compound & system & functional & remark & ⁹¹Zr anisotropic hyperfine coupling constant b (A∥ = a + 2b) [MHz] \\
\hline
monoclinic zirconium(IV) oxide & Ta–N defect pair (Ta$_{Zr}$–N$_{O}$), charge +1, spin 1/2, on the O site with 3 Zr at a mean 2.09 Å, about C1 symmetry, nucleus: Zr with 6 O at 2.03 to 2.26 Å and 1 N at 2.25 Å, 2.25 Å from the atom with the most spin & r²SCAN on HSE06 geometries & hardly checked against measurements for such a metal; this charge is never the stable one; the isotropic part lacks core polarization; in a test radical the isotropic part was over 25% off the all-electron value & 0.55 \\